Simulation summary

crystal & case & functional & remark & result \\
\hline
Si(100)-(2×1) with one OH–H pair on every dimer, OH all on the same side of the row & one impact of a neutral 25 eV Ar atom, normal incidence, aimed 0.1 Å from the highest Si atom, on a line passing 0.97 Å from H 2.0 Å above the top and 0.73 Å from O 1.5 Å above the top, slab at 0 K, depth measured below the host's highest atom, negative above it & r2SCAN molecular dynamics & one trajectory, not a mean & projectile nearest-neighbour distance after 39.3 fs 2.21 angstrom; projectile nearest-neighbour distance after 53 fs 2.19 angstrom; projectile nearest-neighbour distance after 128.1 fs 3.14 angstrom; projectile nearest-neighbour distance after 209.5 fs 2.96 angstrom; projectile nearest-neighbour distance after 247.2 fs 2.59 angstrom; projectile nearest-neighbour distance after 313.6 fs 3.47 angstrom \\
restructured a-Si$_{3}$N$_{4}$ with NH$_{2}$ and NH & one impact of a neutral 25 eV O atom, incident at 90° to the surface plane, undeflected path 1.12 Å from N and 0.41 Å from Si, respectively 4.2 and 5.2 Å beneath the highest host atom, depth positive below that atom, target temperature 0 K & r2SCAN molecular dynamics & one trajectory, not a mean; a learned potential made the glass & projectile nearest-neighbour distance after 245.6 fs 1.43 angstrom \\
initially bare W(110), after adding 14.2 F per nm² & one impact of a neutral 25 eV Ar atom, incident along the normal, aimed at a point 0.1 Å from the middle of the widest gap between the top atoms, on a line that passes 1.92 Å from F 1.6 Å above the top and 1.74 Å from F 1.2 Å above the top, slab at 0 K, depths below the host's highest atom, negative above it & r2SCAN molecular dynamics & one trajectory, not a mean & projectile nearest-neighbour distance after 40.9 fs 2.00 angstrom; projectile nearest-neighbour distance after 51.5 fs 2.12 angstrom; projectile nearest-neighbour distance after 61.9 fs 2.32 angstrom; projectile nearest-neighbour distance after 71.9 fs 2.70 angstrom; projectile nearest-neighbour distance after 81.7 fs 3.06 angstrom; projectile nearest-neighbour distance after 91.6 fs 3.41 angstrom \\
α-quartz SiO$_{2}$(0001) with a geminal silanol density of 9.7 nm⁻² & one impact of a neutral 25 eV Ar atom, incident along the normal, aimed at a point 0.1 Å from the highest Si atom, on a line that passes 1.36 Å from O at the top and 1.42 Å from O 0.2 Å below the top, slab at 0 K, depths below the host's highest atom, negative above it & r2SCAN molecular dynamics & one trajectory, not a mean & projectile nearest-neighbour distance after 60.6 fs 2.36 angstrom; projectile nearest-neighbour distance after 84.6 fs 2.60 angstrom; projectile nearest-neighbour distance after 108.6 fs 2.60 angstrom; projectile nearest-neighbour distance after 132.6 fs 2.86 angstrom; projectile nearest-neighbour distance after 156.2 fs 3.33 angstrom \\